Computed values

At the DFT (PBEsol) level, Fe5Si3 [P63/mcm] shows a density of states within about 0.4 eV of the Fermi level of 0.912 states/eV per atom, a spin polarisation near the Fermi level of -31.26 % and a largest spin moment on one atom of 1.699 μB. In the lab, it shows an ordered moment of 1.55 μB (Mn5Si3 type, for Fe, other of two inequivalent Fe sites).